Simulation summary

Within ωB97M-V/C-PCM//B3LYP-D4 with no outer waters, the aqueous equilibrium [RhCl(H2O)5]²⁺ + Cl⁻ ⇌ [RhCl2(H2O)4]⁺ + H2O (remark: the same calculation in ωB97M-V/SMD missed its lab check) is found to have a binding constant expressed as log10 K at 25 °C of 14.5.

A Zn atom (bonded to 4 O; 3.82 Å from the defect) at an O vacancy holding one H (charge +1; as H on metal; the missing O was bonded to 2 In and 2 Zn; nearest metals Zn at 1.8 Å, In at 2.1 Å, In at 2.5 Å, Zn at 2.6 Å and In at 3.1 Å) in amorphous indium gallium zinc oxide with an atomic ratio of In:Ga:Zn = 3:1:2 was studied in r2SCAN (remark: such values missed their lab check; a learned potential made the glass), where its QCC C_Q for Zn-67 equals 19.6 MHz and its quadrupolar asymmetry parameter ηQ equals 0.68.